Computed values

An ordered monolayer of the thiol C10H5F17S (R-SH → RS* + ½ H2, R = 1H,1H,2H,2H-perfluorodecyl) on bare θ-TaN(0001), ending in Ta (3.84 molecules per nm², 2 per cell) was studied in rev-vdW-DF2 (remark: not checked against measurements), where its bare-substrate work function equals 5.29 eV.
the reaction (CH3)2NNH2* → CH3N(CH2)NH2* + H* on Ir(111) precovered with 3.1 acac per nm² (1.61 nm² cell, acac: acetylacetonate) was studied in harmonic transition-state theory on optB88-vdW//rev-vdW-DF2 (remark: the same calculation in rev-vdW-DF2 missed its lab check on clean surfaces' barriers; the layer has a lower arrangement that the search missed; the layer rearranges into a higher form than its reference, and a lower one may exist; the search may have missed a lower arrangement of the layer; may be too fast, as any rise to the separated fragments isn't counted), where its log10 of the forward rate constant in s⁻¹ at 200 °C equals -1.2, its log10 of the forward rate constant in s⁻¹ at 300 °C equals 0.8, its log10 of the forward rate constant in s⁻¹ at 400 °C equals 2.2 and its common logarithm of the reaction probability per surface collision from the gas phase at 300 °C, layer blocking not included equals -10.9.
Within harmonic transition-state theory on rev-vdW-DF2, Ru(CH2CHCHCH2)(CO)3* dissociation into Ru(CH2CHCHCH2)(CO)2* and CO* on H-precovered Ru(0001) (10.1 H/nm²) (lateral cell area: 1.59 nm²) (remark: this method missed its lab check on clean surfaces' barriers; the search may have missed a lower arrangement of the layer; may be too fast, as any rise to the separated fragments isn't counted) is found to have a common logarithm of the reaction probability per surface collision from the gas phase at 300 °C, layer blocking not included of 0.0.
Within DD-r2SCAN, the Tc_In defect in bixbyite indium oxide (6-fold O-coordinated In site, mean distance 2.18 Å, total magnetic moment 2 μB for q = +2 and 3 μB for q = +1, metastable configuration for q = +2) (remark: such values missed their lab check) is found to have a photon energy of vertical emission on electron capture at charge +2, if radiative of 1.42 eV and a vertical defect-to-conduction-band transition energy, initial charge +1 of 3.30 eV.
Within HSE06 hybrid DFT, an isolated Ni adatom on a freestanding 2H-phase MoS2 monolayer biaxially stretched by 4% is found to have a highest stable charge state of 1 e and a minimum stable charge state of 0.00 e.
Within RPBE on r2SCAN geometries, Ga substituting for Pt at the unstable stacking fault for 1/6[11-2] slip on (111) in platinum (Pt) (space group #225) (remark: not checked against measurements) is found to have a segregation energy at the site closest to the fault plane (negative = bound) of -0.018 eV and a minimum segregation energy among sites near the fault, negative if attractive of -0.036 eV.
The etch step (*Si)SiH3 → *SiH + SiH2(g) (SiH2 leaving; once the site has reacted with 2 H2) on slab of Si(110) whose top-layer atoms are each capped with one H (1.25 nm² slab model) was studied in RPBE//r2SCAN+rVV10 (remark: r2SCAN+rVV10 missed its lab check on desorption; may include the relief of strain in an etched pit), where its reaction energy (products separated) equals 1.14 eV.
gaseous InMe(OAc) (name: (acetato)(methyl)indium) was studied in binary-encounter-Bethe (BEB) theory on G0W0 levels//ωB97X-D3(BJ) (remark: this method missed its lab check), where its total electron ionization (EI) cross-section maximum equals 15.6 Å².